Computed values

r2SCAN predicts that DyMg2Zn (space group F-43m) has a G-modulus of 33 GPa and a Young's modulus E of 83 GPa. r2SCAN gives half-Heusler NbFeSb a G-modulus of 89 GPa and a Young's modulus E of 229 GPa. PBEsol gives PbCeTeO6 (space group P212121) a G-modulus of 44 GPa and a Young's modulus E of 117 GPa. r²SCAN+rVV10 gives LuCuZn2Te4 (space group R3m) a G-modulus of 26 GPa and a Young's modulus E of 67 GPa. r2SCAN gives V₂CoNi₄ (space group C2/m, #12) a G-modulus of 96 GPa and a Young's modulus E of 253 GPa. r²SCAN+rVV10 gives MgInGaTe2Se2 (space group R3m) a G-modulus of 17 GPa and a Young's modulus E of 42 GPa. r2SCAN gives TiSe (space group P63/mmc) a G-modulus of 82 GPa and a Young's modulus E of 201 GPa. r2SCAN predicts that ZnSi2C2 (space group R-3m) has a G-modulus of 69 GPa and a Young's modulus E of 181 GPa. r2SCAN predicts that Ni₅Al₆O₁₄ (space group P1̄, #2) has a G-modulus of 116 GPa and a Young's modulus E of 294 GPa. PBEsol predicts that antiperovskite Ca₃AuN has a G-modulus of 34 GPa and a Young's modulus E of 86 GPa. r2SCAN predicts that AlSi₄As (space group Pmn2₁, #31) has a G-modulus of 59 GPa and a Young's modulus E of 144 GPa. r2SCAN predicts that Pt₂SnBi (space group P6̄m2, #187) has a G-modulus of 37 GPa and a Young's modulus E of 102 GPa. r2SCAN predicts that ScTi₂O₄N (space group Cmcm, #63) has a G-modulus of 82.2 GPa and a Young's modulus E of 216 GPa. r2SCAN predicts that Fe₃Co₄ (space group R3̄, #148) has a G-modulus of 103 GPa and a Young's modulus E of 263 GPa. PBEsol predicts that Mn₂WSi (space group Fm3̄m, #225) has a G-modulus of 142 GPa and a Young's modulus E of 369 GPa. r2SCAN predicts that LiGaAs (space group P-3m1) has a G-modulus of 38 GPa and a Young's modulus E of 92 GPa.